First-principles data

Y2AgCuO4 (Pmm2) was studied in DFT (r2SCAN), where its volume per atom equals 13 Å3/atom.

CsMgAlF6 (Imma) was studied in G0W0 from r2SCAN, before the exciton, where its theoretical G₀W₀ quasiparticle gap (excitonic effects neglected) equals 12.11 eV.